c-Si, H–Fe complex (H_i–Fe_i), charge 0, spin 3/2, about Cs symmetry, nucleus: Si with 4 Si at 2.34 to 2.42 Å and 1 Fe at 2.49 Å, 2.49 Å from the atom with the most spin / DD-PBE0 on HSE06 geometries (remark: the isotropic part lacks core polarization) / ²⁹Si isotropic hf coupling (Axx + Ayy + Azz)/3: 4.14 MHz / axial component b of the ²⁹Si hyperfine tensor (A∥ = a + 2b): 1.27 MHz
Si2N2O (Cmc21), vacancy–C complex (V_N–C_N), charge -1, spin 1/2, about C1 symmetry, nucleus: Si with 1 O at 1.64 Å and 2 N at 1.72 to 1.75 Å, with the most spin / DD-PBE0 on HSE06 geometries (remark: the isotropic part lacks core polarization) / ²⁹Si isotropic hf coupling (Axx + Ayy + Azz)/3: -815 MHz / axial component b of the ²⁹Si hyperfine tensor (A∥ = a + 2b): -47.7 MHz
alpha-quartz SiO2 (P3221), As on Si's site next to interstitial O, charge 0, spin 1/2, about C1 symmetry, nucleus: Si with 4 O at 1.60 to 1.61 Å, 3.57 Å from the atom with the most spin / HSE (remark: the isotropic part lacks core polarization) / ²⁹Si isotropic hf coupling (Axx + Ayy + Azz)/3: 2.16 MHz / axial component b of the ²⁹Si hyperfine tensor (A∥ = a + 2b): -0.28 MHz
4H-SiC, H–Mg complex (H_i–Mg_Si), 4H polytype, charge 0, spin 1/2, on the quasi-cubic site of Si, about C1 symmetry, nucleus: Si with 4 C at 1.85 to 1.89 Å, 1.85 Å from the atom with the most spin, the lower in isotropic coupling's size of 2 such / HSE (remark: the isotropic part lacks core polarization) / ²⁹Si isotropic hf coupling (Axx + Ayy + Azz)/3: 25.9 MHz / axial component b of the ²⁹Si hyperfine tensor (A∥ = a + 2b): -0.30 MHz
beta-Si3N4, substitutional C impurity at the Si site, charge -1, spin 1/2, about C1 symmetry, nucleus: Si with 4 N at 1.72 to 1.74 Å, 2.52 Å from the atom with the most spin / HSE (remark: this charge is never the stable one; the isotropic part lacks core polarization) / ²⁹Si isotropic hf coupling (Axx + Ayy + Azz)/3: -62.7 MHz / axial component b of the ²⁹Si hyperfine tensor (A∥ = a + 2b): -3.48 MHz
zinc-blende SiGe (F-43m), interstitial B, an ordered alloy, charge 0, spin 1/2, about Cs symmetry, nucleus: Si with 1 B at 1.95 Å and 3 Ge at 2.38 to 2.45 Å, 3.31 Å from the atom with the most spin / r2SCAN on HSE06 geometries (remark: this charge is never the stable one; the isotropic part lacks core polarization) / ²⁹Si isotropic hf coupling (Axx + Ayy + Azz)/3: -74.7 MHz / axial component b of the ²⁹Si hyperfine tensor (A∥ = a + 2b): -2.02 MHz
zircon-type HfSiO4, H–H complex (H_i–H_i), charge -1, spin 1/2, about C2 symmetry, nucleus: Si with 2 H at 1.58 Å and 4 O at 1.70 to 1.74 Å, 1.58 Å from the atom with the most spin / r2SCAN on HSE06 geometries (remark: this charge is never the stable one; the isotropic part lacks core polarization) / ²⁹Si isotropic hf coupling (Axx + Ayy + Azz)/3: 24.0 MHz / axial component b of the ²⁹Si hyperfine tensor (A∥ = a + 2b): -13.3 MHz
HfZrO4 (Pc), Si on Hf's site, polar orthorhombic phase, Hf and Zr in alternate (001) planes, charge +1, spin 1/2, about C1 symmetry, nucleus: Si with 4 O at 1.62 to 1.70 Å and 1 Zr at 2.94 Å, part of the defect, 3.3 Å from the atom with the most spin / HSE (remark: the isotropic part lacks core polarization) / ²⁹Si isotropic hf coupling (Axx + Ayy + Azz)/3: 0.56 MHz / axial component b of the ²⁹Si hyperfine tensor (A∥ = a + 2b): -0.35 MHz
ZrSiO4 (I41/amd), vacancy of Si, charge -3, spin 1/2, about Cs symmetry, nucleus: Si with 4 O at 1.62 to 1.63 Å, 3.74 Å from the atom with the most spin / DD-PBE0 on HSE06 geometries (remark: this charge is never the stable one; the isotropic part lacks core polarization) / ²⁹Si isotropic hf coupling (Axx + Ayy + Azz)/3: -24.9 MHz / axial component b of the ²⁹Si hyperfine tensor (A∥ = a + 2b): -2.73 MHz